Crystal & Space group & Functional & Enthalpy of formation [eV per atom] \\
\hline
PbGeTe$_{3}$ & R$\bar{3}$ & r2SCAN+rVV10 & -0.17 \\
CaAg2MnCl6 & P21/m & r2SCAN+U & -1.51 \\